r2SCAN+SOC predicts that germanium incorporated on the carbon sublattice (GeC) (site 3 of 3) in Ta6C3N (space group R3, no. 146) (1 in every 12 substituted) has an energy of substitution of 4.47 eV.

LDA predicts that nitrogen incorporated on the oxygen sublattice (NO) (next to 1 Mg and 3 Sn) in Mg3Sn2ZnO6 (space group Pm, no. 6) (1 in every 24 substituted) (remark: doubtful: it includes the strain energy of another functional's geometry) has an energy of substitution of 3.89 eV.

BEEF-vdW gives silver incorporated on the platinum sublattice (AgPt) (next to 4 Co and 8 Fe) in Fe4CoPt3 (space group C2/m, no. 12) (1 in every 12 substituted) an energy of substitution of 1.52 eV.

HSE06 predicts that arsenic incorporated on the boron sublattice (AsB) in wurtzite BP (1 in every 24 substituted) has an energy of substitution of 5.11 eV.

PBEsol predicts that arsenic incorporated on the tin sublattice (AsSn) (site 6 of 7) in Sn7Ge2Si5 (space group Imm2, no. 44) (1 in every 14 substituted) (remark: doubtful: it relaxed to a cell whose proportions differ from the given one's by over 8%) has an energy of substitution of 0.18 eV.

r2SCAN+SOC gives cadmium incorporated on the aluminum sublattice (CdAl) in Ti3Mo3PtAl (space group R3, no. 146) (1 in every 4 substituted) (remark: doubtful: it includes the strain energy of another functional's geometry) an energy of substitution of 1.60 eV.

PBEsol gives silicon incorporated on the gallium sublattice (SiGa) (site 2 of 3) in ScFe6Ga6 (space group C2/m, no. 12) (1 in every 12 substituted) (remark: doubtful: it relaxed to a cell whose proportions differ from the given one's by over 8%) an energy of substitution of -0.40 eV.

SOGGA predicts that scandium incorporated on the zirconium sublattice (ScZr) (15-fold site) in Zr3AlN (space group Cmcm, no. 63) (1 in every 18 substituted) has an energy of substitution of 0.18 eV.

r2SCAN+D4 predicts that gallium incorporated on the zinc sublattice (GaZn) (site 2 of 3) in Sr2Zn4InAl3 (space group C222, no. 21) (1 in every 12 substituted) has an energy of substitution of -0.40 eV.

PBEsol gives mercury incorporated on the copper sublattice (HgCu) in BaCu2O2 (space group I4_1/amd, no. 141) (1 in every 12 substituted) an energy of substitution of 1.15 eV.

HSE06 predicts that Tl substituting for In (next to 10 In and 2 Y) in YIn7 (space group Fm-3m) (1 in 28) has an energy of substitution of 0.18 eV.

r2SCAN gives thallium incorporated on the gallium sublattice (TlGa) in CaRh2GaSi (space group P4/nmm, no. 129) (1 in every 6 substituted) an energy of substitution of 1.47 eV.

LDA predicts that Mn substituting for Ni (next to 12 Ni) in Ni7Sn (space group Fm-3m) (1 in 28) (remark: doubtful: it includes the strain energy of another functional's geometry) has an energy of substitution of -0.25 eV.

r2SCAN predicts that Ag substituting for Hg (10-fold site) in Ba3Hg10In (space group C2/m) (1 in 20) has an energy of substitution of 0.42 eV.

r2SCAN+D3(BJ)-ATM gives calcium incorporated on the yttrium sublattice (CaY) (site 1 of 3) in Y3Sc2In2N7 (space group R3m, no. 160) (1 in every 9 substituted) an energy of substitution of 2.50 eV.

PBEsol predicts that arsenic incorporated on the antimony sublattice (AsSb) (next to 4 Ga) in Ga3AlSb4 (space group Amm2, no. 38) (1 in every 16 substituted) has an energy of substitution of -0.20 eV.